First-principles data

Q: What does MACE-MPA-0 (machine-learned potential) give for HfNbMn2 (P4/mmm)?
A: The bulk modulus is 192 GPa.

Task: estimate the PET-OMAD-S (machine-learned potential) result for WHf3C4 (C2/m).
Answer: bulk modulus 260 GPa

Task: estimate the PBEsol result for ZnLaCa (I4mm).
Answer: bulk modulus 32 GPa

Task: estimate the PBEsol result for In3Pt2Sr (Cmcm).
Answer: bulk modulus 80 GPa

Task: estimate the PBEsol result for Rh3Mn2Mg (P4/mmm).
Answer: bulk modulus 172 GPa

Task: estimate the PBEsol0 result for Mg3CdS4 (P-43m).
Answer: bulk modulus 63 GPa

Task: estimate the MACE-MPA-0 (machine-learned potential) result for kesterite SnZnAgCuS4.
Answer: bulk modulus 59 GPa

Q: What does PBEsol give for Zn2LaBaSi2 (P-3m1)?
A: The bulk modulus is 64 GPa.

Task: estimate the SevenNet-l3i5 (machine-learned potential) result for Ni4Pd (C2/m).
Answer: bulk modulus 191 GPa

Q: What does MACE-MPA-0 (machine-learned potential) give for ordered ScPd4ZnIn1.5Ga0.5 (Immm) (remark: doubtful: it relaxed to a cell whose proportions differ from the given one's by over 8%)?
A: The bulk modulus is 110 GPa.

Task: estimate the PET-MAD-S 1.6 (machine-learned potential) result for half-Heusler RhTiSb.
Answer: bulk modulus 143 GPa

Task: estimate the PBEsol result for Sc6YN7 (Immm).
Answer: bulk modulus 205 GPa

Task: estimate the PET-OMAD-S+D3(BJ) (machine-learned potential) result for CdHgZnS3 (C2).
Answer: bulk modulus 61 GPa

Q: What does PET-OMAD-S (machine-learned potential) give for Rh2W (Pnma)?
A: The bulk modulus is 292 GPa.

Q: What does r2SCAN give for Sr2YScAg2S2Se4 (C2/m)?
A: The bulk modulus is 55 GPa.

Q: What does MACE-MPA-0 (machine-learned potential) give for Ru5Cr (Amm2)?
A: The bulk modulus is 321 GPa.

Task: estimate the PBEsol result for In3MgSr (F222).
Answer: bulk modulus 42 GPa

Task: estimate the PET-OMat-S (machine-learned potential) result for Hg2CdZn3S6 (P1).
Answer: bulk modulus 58 GPa

Task: estimate the r2SCAN result for Ag5Pt2Ni (Cmmm).
Answer: bulk modulus 140 GPa

Q: What does HSE06 give for CdZn3Hg2S2Se4 (P1)?
A: The bulk modulus is 59 GPa.

Task: estimate the PBEsol result for Be2RbF5 (C2).
Answer: bulk modulus 18 GPa

Task: estimate the HSE06 result for Cu3VZr2 (R-3m).
Answer: bulk modulus 105 GPa

Task: estimate the MACE-MPA-0 (machine-learned potential) result for Ga2CuPt4La (R-3m).
Answer: bulk modulus 126 GPa

Q: What does PET-MAD-S 1.6 (machine-learned potential) give for Cu3Ag7 (P4/mmm)?
A: The bulk modulus is 95 GPa.

Task: estimate the PET-OMat-S+D3(BJ) (machine-learned potential) result for ordered Ga0.2Al0.8As0.4Sb0.6 (I-4m2).
Answer: bulk modulus 59 GPa

Q: What does EAM (force field) give for CuPtNi7 (Fmm2)?
A: The bulk modulus is 190 GPa.

Q: What does PBEsol give for Bi3Sc6TeS2 (C2/m)?
A: The bulk modulus is 77 GPa.

Task: estimate the LDA result for Sn2ZrS6 (P-31m).
Answer: bulk modulus 39 GPa

Q: What does PBEsol give for ordered Hg0.5Mg0.25Zn0.25Se (I-4)?
A: The bulk modulus is 53 GPa.

Task: estimate the MACE-MPA-0 (machine-learned potential) result for PtCoIr2 (R3m).
Answer: bulk modulus 305 GPa

Task: estimate the PBEsol result for Mn2GaGe (I4mm).
Answer: bulk modulus 168 GPa

Task: estimate the r2SCAN result for RuTa2 (Fmmm).
Answer: bulk modulus 251 GPa